First-principles data

GePb (P63mc) | DFT (PBE) (remark: doubtful) | mean Fermi velocity 4.441 10⁵ m/s
InNiSn (Amm2) | DFT (PBEsol) | mean Fermi velocity 6.954 10⁵ m/s
AgAlCo (I4mm), ε_[001] = -1.6%, uniaxial | DFT (r2SCAN) | mean Fermi velocity 4.693 10⁵ m/s
Ag2AuIr (Pmm2) | DFT (LDA) (remark: doubtful) | mean Fermi velocity 4.051 10⁵ m/s
Bi2PbSn (P3m1), (0001) biaxial strain, ε = +0.75% | DFT (LDA) (remark: doubtful) | mean Fermi velocity 5.559 10⁵ m/s
HgInLi2 (Fm-3m), P = 2 GPa | WC (remark: doubtful) | mean Fermi velocity 12.96 10⁵ m/s
ordered Ta0.5Nb0.5P (P-6m2), (0001) biaxial strain, ε = +2.25% | DFT (LDA) | mean Fermi velocity 3.464 10⁵ m/s
Pb2CGe (R3m), +5.4% shear strain between [0001] and [1-100] | DFT (PBEsol) (remark: doubtful) | mean Fermi velocity 7.865 10⁵ m/s
L12 MnPt3 | DFT (PBE) (remark: doubtful) | mean Fermi velocity 3.894 10⁵ m/s
GaInNSb (Pmm2) | DFT (PBE) | mean Fermi velocity 7.209 10⁵ m/s
SrSnSi2 (P4/mmm), at 0.5 GPa | revPBE (remark: doubtful) | mean Fermi velocity 6.079 10⁵ m/s
IrLi (P-6m2) | DFT (PBE) (remark: doubtful) | mean Fermi velocity 3.805 10⁵ m/s | resistivity times mean free path, ρλ (along c) 846.9 10⁻¹⁶ Ω m²
L11 CuNi | DFT (PBEsol) | mean Fermi velocity 3.476 10⁵ m/s
ordered TiSi0.5Ge0.5 (P-6m2) | DFT (PBEsol) | mean Fermi velocity 3.059 10⁵ m/s
CaCuOS (Pmmm) | SCAN | mean Fermi velocity 6.638 10⁵ m/s
MgRh (Pm-3m), fixed MgAg cell | DFT (PBE) | mean Fermi velocity 4.735 10⁵ m/s